DFT results

## La3FeGa5 (P-62m, #189)
r2SCAN with spin–orbit coupling results
magnetocrystalline anisotropy constant: 0.048 MJ/m³
magnetic anisotropy ΔE: 0.060 meV per magnetic atom